First-principles data

| Crystal | Space group | Case | Method | Direction-averaged surface stress (tensile positive) [N/m] |
|---|---|---|---|---|
| BiOSe | I4/mmm | (112) surface plane, Bi termination above Se | DFT (r2SCAN) | -0.9 |
| YPtP | P-6m2 | (0001) surface plane, a half-occupied layer of Y termination above PtP | DFT (r2SCAN) | -0.7 |
| LaAuGe | P63mc | (10-10) surface plane, a half-occupied layer of La termination above AuGe | DFT (r2SCAN) | -0.6 |
| LaCuIn | P-62m | (10-10) surface plane, La termination above Cu | DFT (r2SCAN) | 0.8 |
| Ruddlesden–Popper La4Co3O10 | P21/c | (10-1) surface, ending in O (out of LaO2) over La0.5O0.5 (out of LaO2), La0.5O1.5 (out of LaO2), Co, LaO (out of LaO2), O, Co, O, LaO2, Co, LaO2, LaO2, Co, LaO2 and O | DFT (r2SCAN) | 1.1 |
| Y3Ag2Al7 | R-3m | (10-11) surface plane, a half-occupied layer of Y termination above Al | DFT (r2SCAN) | 1.3 |
| Sc6Ni5 | Immm | (011) surface, ending in Sc over Ni and Sc | DFT (r2SCAN) | -0.1 |
| CaNiPt | Imma | (101) surface plane, a half-occupied layer of Ni termination above Ca | DFT (r2SCAN) | 2.5 |
| SrRhSb | P21/c | (001) surface plane, Sb termination above Sr | r2SCAN+rVV10 | 1.3 |
| rocksalt cadmium(II) oxide | - | (311) surface plane, a half-occupied layer of O termination above Cd | DFT (r2SCAN) | 0.6 |
| La2Ru2Ga3 | P-1 | (010) surface plane, La termination above Ga | DFT (r2SCAN) | 1.7 |
| strontium iron rhenium oxide | I4/m | (101) surface plane, a half-occupied layer of Fe termination above O | DFT (r2SCAN) | -1.3 |
| super-Cmcm indium(III) antimonide | - | (010) surface plane, In2Sb2 termination above InSb | r2SCAN+rVV10 | 0.9 |
| YMg2Ni9 | R-3m | (0001) surface plane, a half-occupied layer of Ni termination above Mg | DFT (r2SCAN) | 1.2 |
| Fe3Co4Ge | P4/mmm | (101) surface plane, a half-occupied layer of FeGe termination above 2 Co | DFT (r2SCAN) | 2.4 |
| rocksalt tantalum monocarbide | Fm-3m | (110) surface plane, a half-occupied layer of TaC termination above TaC | DFT (r2SCAN) | 3.0 |
| MnBe2 | P63/mmc | (10-11) surface plane, a half-occupied layer of Be termination above 2 Be | DFT (r2SCAN) | 0.6 |
| Ca5In2N4 | Cmce | (010) surface plane, a half-occupied layer of Ca termination above InN | DFT (r2SCAN) | 0.7 |
| TlBi2 | P6/mmm | (0001) surface, ending in half a plane of Tl over 2 Bi | r2SCAN+rVV10 | -0.1 |
| LaCuTeS | P21/c | (011) surface plane, Te termination above La | DFT (r2SCAN) | 0.6 |
| HoCu4Ag | F-43m | (100) surface plane, a half-occupied layer of Ag termination above 2 Cu | DFT (r2SCAN) | 0.8 |
| CaZn5 | P6/mmm | (10-10) surface plane, a half-occupied layer of CaZn termination above Zn | DFT (r2SCAN) | 0.8 |
| Ba2EuReO6 | Fm-3m | (110) surface plane, 2 O termination above Ba2EuReO2 | DFT (r2SCAN) | 0.3 |
| CmSi2 | I41/amd | (001) surface plane, Si termination above Cm | DFT (r2SCAN) | 0.0 |